Computed values

Formula, Symmetry, System, Theory, Remark, Result
interfacial B in the Ru(0001)/N-TiN(111) coincidence interface (N-terminated TiN), -, "solute coverage 1 atom per 1.01 nm², 16:13 coincidence cell, 13.9° rotation, TiN strained 0.3% and 0.3%", PBEsol, "the same calculation in r2SCAN missed its lab check; an idealized interface, with no sites tried inside the TiN", "Rice-Wang change in cleavage work per impurity atom (negative when embrittling), impurity left on the Ru side of the cleaved interface 0.04 eV"
P21/c phase of ZrO2, -, "on a (001) polar-phase template at -3% epitaxial strain, each phase in its own minimum-energy orientation", r2SCAN+rVV10, -, "unit-cell angle β 97.5 deg; cell volume per cation 33.63 Å^3; average in-plane stress (positive = tensile, negative = compressive) -14.3 GPa"
non-crystalline In–Ga–Zn oxide with [In]:[Ga]:[Zn] = 5:1:3, -, "O atom (bonded to 3 In and 1 Zn at 1.93 to 2.22 Å), sample 2, generated by quenching, no defect introduced", HSE06 on r2SCAN geometries, such values missed their lab check; a learned potential made the glass, oxygen-17 quadrupolar coupling C_Q 1.22 MHz
magnesia, Fm-3m, N interstitial, HSE06, the guest may have taken a host atom's site, minimum N–Mg interatomic distance in charge state -3 1.97 Å
pristine p(2×2)-reconstructed Ge(100) with buckled dimers, -, "I atom (in H2ISi; bonded to Si, and to Ge of the surface) of reacted SiH2I2 (split into H2ISi (on Ge) and I (on Ge)), adsorption density 0.78 nm⁻²", r2SCAN ΔSCF on r2SCAN+rVV10 geometries, "its lab check passed, but had no case like this; other products may be lower", I 3d5/2 XPS peak position on a binding-energy scale zeroed at the adsorbate-free surface's vacuum level and calibrated with one measured line 625.34 eV
substitutional Ge at the B site with an adjacent H adatom in a freestanding h-BN monolayer, -, -, r2SCAN+rVV10, the conduction band edge is a weakly bound state; such values missed their lab check, E_CBM - E(1+/0) 6.15 eV; E_CBM - E(0/1−) 0.07 eV
clean (110) surface of tungsten, -, "reaction Si2Cl6 → Si2Cl5* + Cl* at a full inhibitor layer of (dimethylamino)trimethylsilane (bound by SiMe3(NMe2) → SiC5H14N* + ½ H2; 2.0 per nm²), A = 1.48 nm², P = 10 Pa", transition-state theory on r2SCAN+rVV10, "not checked against measurements; from a constrained structure, not a true saddle; the inhibitors move aside, over an unknown barrier; the rate leaves out the wait in a deeper state, so may be far too fast; the top may be a constrained point on the way into the layer; with estimated vibrations", "log10 of the forward prefactor in s⁻¹ at 400 °C, with the adsorbed state as the initial state 12.2; log10 of the forward rate constant from the adsorbed state (s⁻¹) at 400 °C 2.8"
a-InGaZnO4 model prepared by cooling at 3 K/ps, -, "Zn atom (bonded to 3 O and 1 H; to 4 O without the defect; 2.04 Å from the defect) at interstitial H (charge -1; as H on metal; nearest metals Ga at 1.6 Å, Zn at 2.0 Å, Ga at 2.7 Å, Ga at 2.8 Å and Zn at 3.0 Å)", LAK on r2SCAN geometries, such values missed their lab check; a learned potential made the glass; usually not the lowest form at this charge, ⁶⁷Zn C_Q 38.4 MHz
gaseous CoH(acac), -, acac: acetylacetonate, ωB97M-V//ωB97X-D3(BJ), -, 2S+1 (ground state) 4
clean (111) surface of copper, -, "reaction Si(nPr)(OMe)3 → C6H15O3Si* + H* (by C-H scission; Si(nPr)(OMe)3 = trimethoxy(propyl)silane), 1.48 nm² periodic slab model", r2SCAN+rVV10, not checked against measurements, "ΔEr for forming the adsorbed products from the non-interacting reactants, with the surface annealed -0.72 eV"
trigonal tellurium, P3_121, N interstitial, DD-RSH-CAM, "an unsure finite-size correction; a lower state may be missing; spin-orbit coupling matters here, and is left out; this method missed its lab check", E(0/1−) - E_VBM 0.18 eV; E_CBM - E(0/1−) 0.27 eV
H⁺ release from aqueous [Fe(C2H7O7P2)(OH)(H2O)4]⁺ with elimination of H2O to form dissolved [Fe(C2H6O7P2)(OH)(H2O)3], -, "ligand, in any protonation state: 1-hydroxyethane-1,1-diphosphonate", PBE0-D3(BJ)/SMD//B3LYP-D4 with no outer waters and a literature proton hydration energy, the same calculation in ωB97M-V/SMD missed its lab check; the method's mean absolute error on like measurements is 4.1 log units, pKa value at 25 °C -1.1
aqueous oxidation of the Si-H bond of Si(OSiH3)3-H (a cluster model of silicon's native oxide) by H2O2, -, "3 extra explicit H2O, [etchant] = 1 M, multistep oxidation pathway", r2SCAN-D4/SMD//B3LYP-D4, this method missed its lab check, "overall free-energy barrier ΔG‡ (25 °C, largest climb from the reactants or any earlier minimum) 69.0 kJ/mol; per-bond log10 TST rate (rate in s⁻¹) for 1 M etchant at T = 25 °C 0.7"
the gas-phase ion-pair formation e⁻ + RhCl2Br → RhCl2⁺ + Br⁻ + e⁻, -, -, ωB97M-V//ωB97X-D3(BJ), not checked against measurements; a ground state's spin is unsure, thermodynamic energy threshold E_thr at 0 K 8.53 eV
gas-phase reaction Sb(nPr)3 → Sb(nPr)2 + nPr, -, -, PBE0-D3(BJ), -, "reaction enthalpy for bond cleavage at 298 K 229.8 kJ/mol; reaction entropy ΔSr (298 K, 1 bar) 204 J/(mol K)"
BAs, F-43m, "antiphase boundary on (110), after sliding sideways from the ideal structure, under 2% compressive biaxial strain in the plane", HSE06 on r2SCAN geometries, not checked against measurements, fault energy per unit area 369 mJ/m²
amorphous indium gallium oxide with an atomic In:Ga ratio of 3:1, -, "In atom (bonded to 5 O at 2.05 to 2.20 Å), sample 3, generated by quenching, no defect introduced", r2SCAN with semicore states, "such values missed their lab check, which had only other elements; a learned potential made the glass", quadrupole coupling constant C_Q of ¹¹⁵In -269 MHz
"reaction Si(SiH3)(OH)F-SiH3 + H2O (Si-Si cleavage, aqueous, Si cluster model)", -, "associative route in pure H₂O, 3 explicit waters in addition to the reactants", PBE0-D3(BJ)/SMD//B3LYP-D4, this method missed its lab check, "overall free-energy barrier ΔG‡ (25 °C, largest climb from the reactants or any earlier minimum) 79.0 kJ/mol; base-10 logarithm of the per-bond Eyring rate (s⁻¹) in neat water at 25 °C -1.1"
asymmetric 50.1° grain boundary (2 -3 0)/(-2 8 -7) (Σ39) in CsCl-type IrAl, -, -, PBEsol, not checked against measurements, GBE 1.59 J/m^2
beta-silicon nitride, P6_3/m, Ta interstitial, HSE06, -, minimum Ta–N interatomic distance in charge state +3 2.34 Å; minimum Ta–N interatomic distance in charge state +2 2.37 Å; minimum Ta–N interatomic distance in charge state +1 2.39 Å; minimum Ta–N interatomic distance in charge state 0 2.43 Å; minimum Ta–N interatomic distance in charge state -1 2.46 Å
SiO2/Si(001) structure after nitridation, -, "Si dangling bond (backed by three Si, a model of the Pb1 centre) (charge 0; spin moment 1 μB; 0.6 Å into the Si from the interface; nearest its centre are Si at 0.0 Å, Si at 2.3 Å and Si at 2.3 Å) in a stack", PBEsol on HSE06 geometries, atoms' shifts narrowly missed their lab check; one small model of the interface, defect-induced initial-state Si 2p binding-energy shift averaged over 2 atoms 4.2 Å from the defect center -0.01 eV
"HfO2 (amorphous, 6.7 surface OH per nm²)", -, "C atom (bonded to 2 H, O and C) of intact adsorbed SiMe3(OEt), adsorption density 0.84 nm⁻²", PBEsol ΔSCF on r2SCAN+rVV10 geometries, "its lab check passed, but had no case like this; one small patch, and a learned potential made the glass", C 1s XPS peak position on a binding-energy scale zeroed at the adsorbate-free surface's vacuum level and calibrated with one measured line 291.00 eV
gaseous Fe(OH)2, -, name: dihydroxoiron, ωB97M-V//ωB97X-D3(BJ), -, lowest-energy spin multiplicity 5
the reaction CHNH2* → CHNH* + H* on Ni/Si-terminated NiSi(111), -, -, rev-vdW-DF2, this method missed its lab check, activation energy (Ea) relative to the adsorbed reactant state 1.00 eV